DFT results

r²SCAN+rVV10 run on amorphous SiO2 of low density, reaction Si-O + H2 → Si-H + H-O of one molecule with one Si-O bond, at one 1.62 Å bond picked as typical, with the attacked Si bonded to 4 O, and the leaving O to 2 Si at an angle of 129° to the bond (remark: this method missed its lab check on reaction energies; the glass is a bond-switching model) finished: change in Gibbs free energy on reaction at 1 bar per gaseous species and 25 °C = 2.16 eV, change in Gibbs free energy on reaction at 1 bar per gaseous species and 400 °C = 2.62 eV, change in Gibbs free energy on reaction at 1 bar per gaseous species and 900 °C = 3.22 eV
rev-vdW-DF2 run on an adlayer of atomic Ni on Ni/Si-terminated NiSi(010) (axes b < a < c), 1.16 nm² cell finished: work function at a coverage of 0.9 per nm² = 5.04 eV, average Bader charge per adsorbate at a coverage of 0.9 nm⁻² = -0.38 e
HSE06 on r²SCAN geometries run on silicon carbide (space group F-43m), F_C substitutional defect at a 90° Shockley partial with C core, Burgers vector 1/6⟨112⟩, line along ⟨110⟩, glide plane (111), core structure: glide set, with the double-period reconstruction, one defect per 12.3 Å of line (remark: not checked against measurements) finished: stable q (core site, E_F − E_V = E_g/2) = 1 e, stable q (bulk site, E_F − E_V = E_g/2) = 2 e, charge transition level ε(+3/+2) in the bulk, relative to the VBM = 1.09 eV, charge transition level ε(+2/+1) in the bulk, relative to the VBM = 1.24 eV
r²SCAN run on interstitial O near the interface of amorphous Al2O3 on β-Ga2O3(-201), 3.1 Å into the amorphous Al2O3 from interface 1, bonded to 2 Al + 1 O at charge +2, bonded to 3 Al at charge -2, Fermi level at the VBM of β-Ga2O3, against O2 molecules (remark: one site in one model; its depth differs with its charge; not checked against measurements) finished: formation energy, charge state +2 = -0.17 eV, formation energy, charge state +1 = -0.02 eV, formation energy, charge state -1 = 3.48 eV
LAK with a full core hole on r²SCAN geometries run on amorphous Ga-Zn oxide (Ga:Zn = 1:1), O atom (neighbours Ga at 1.83 Å (which has 4 O), Ga at 1.83 Å (4 O), Zn at 2.05 Å (5 O)), defect-free, quenched sample 1, 1 eV broadening, energy scale calibrated to ZnO's measured peak (remark: such values missed their lab check; a learned potential made the glass) finished: O K-edge absorption onset at a cross section of 0.25 Mb = 532.46 eV, center of mass of the O K-edge XAS spectrum between 528 and 548 eV = 538.64 eV, oxygen K-edge absorption peak energy (1st of 3 peaks) = 535.4 eV, absorption peak position E_peak at the O K edge (peak 2 of 3) = 537.9 eV, hν at O K-edge XAS peak 3 of 3 = 541.0 eV
ωB97X-D3(BJ) run on gas-phase ligand exchange Al(CH3)2Cl + Al(N(CH3)2)3 → Al(N(CH3)2)(CH3)Cl + Al(N(CH3)2)2(CH3) finished: newly formed Al–N bond distance in product 1 = 1.76 Å, Mayer bond order of the new Al-N bond in the first product = 1.19, q_Hirshfeld(Al) in product 1 = 0.56 e, Al–C internuclear separation for the new bond in the second-listed product = 1.95 Å, Mayer bond order between the newly bonded Al and C atoms in the second product = 1.10, partial atomic charge of aluminum in the second product (Hirshfeld method) = 0.57 e
r²SCAN molecular dynamics run on reconstructed bare monoclinic HfO2(001), then sulfur-substituted (S for O, 8.5 per 100 Å²), recoil ejection of HfS from the surface, collective outward surface-normal recoil of 15.58 eV on HfS with its co-shared ligands, 2 Hf-O, 3 Hf-S and 1 S-Hf substrate bonds, Hf 1.38 Å below the highest atom, 1.06 nm² cell, 0 K, one trajectory, ejecta = kicked atoms and ligands that came along, less those that separated finished: restoring force on the departing fragment at 14.91 fs = 5.28 eV/Å, restoring force on the departing fragment at 30.39 fs = 3.97 eV/Å, restoring force on the departing fragment at 47 fs = 2.86 eV/Å, restoring force on the departing fragment at 61.85 fs = 2.88 eV/Å, restoring force on the departing fragment at 82.85 fs = 3.28 eV/Å, restoring force on the departing fragment at 103.84 fs = 2.53 eV/Å
optB86b-vdW on r²SCAN geometries run on tantalum nitride (space group P-6m2), In dissolved, element-rich limits at μ_i = μ_i(pure element) or where a vacancy formation energy reaches zero, other compounds neglected (remark: the same calculation in r2SCAN missed its lab check; may not be converged with the cell's size; this route is in doubt) finished: activation energy for N-vacancy-mediated diffusion at equilibrium under Ta-rich conditions, referenced to the most stable site = 10.85 eV, equilibrium activation energy for diffusion by the N vacancy mechanism, relative to its most stable site (N-rich limit) = 18.86 eV
r²SCAN ΔSCF on r²SCAN+rVV10 geometries run on clean m-ZrO2(-111), surface Zr atom (bonded to 6 O, and to C of the adsorbate; 0.8 Å below the adsorbate-free surface's top heavy atom) beside intact adsorbed InMe3, surface coverage 0.75 nm⁻² (remark: its lab check passed, but had no case like this; its calibration, in a metal, may not carry over; less sure for a transition metal in a compound) finished: E_B(Zr 3d5/2) (adsorbate-free surface E_vac = 0, calibrated to one experimental line) = 186.78 eV
HSE06 run on hafnon (hafnium silicate), defect pair of an O vacancy and substitutional N on the O site, at the lowest point of the migration energy curve (remark: a rival form or path lies close; not checked against measurements) finished: minimum eigenvalue of the elastic dipole tensor P(q = -1), electron chemical potential at the VBM (positive for a defect that expands the host) = -3.4 eV, elastic dipole tensor, middle principal component, q = -1, E_F at VBM, positive if the defect expands the lattice = 0.1 eV, largest principal value of the elastic dipole tensor in charge state -1 with the Fermi level at the VBM (positive for lattice expansion) = 0.3 eV
RPBE run on a regular Al-O bond near the interface of amorphous Al2O3 on monolayer WSe2, 1.8 Å into the amorphous Al2O3 from interface 1, total charge 0, reaction: among the atoms of Al-O + H2, a step that breaks Al-O and H-H and forms Al-H, Al-O and O-H (remark: one path at one site in one model; a more direct path may be much lower; not checked against measurements) finished: transition-state energy, E_TS, with the bare neutral site and H2 in the gas phase as the energy zero = 2.30 eV
transition-state theory on PBE0-D3(BJ) run on the gas-phase reaction La(OtBu)3 + NH3 → La(NH2)(OtBu)2 + tBuOH (remark: not checked against measurements; the saddle lies below the separated products; the reactants first form a complex; the barrier from the reactants' complex may be much higher) finished: log10 of the effective first-order rate constant in s⁻¹ for 100 Pa of coreactant at 200 °C = -0.7, log10 of the effective first-order rate constant in s⁻¹ for 100 Pa of coreactant at 300 °C = 1.1, log10 of the effective first-order rate constant in s⁻¹ for 100 Pa of coreactant at 400 °C = 2.4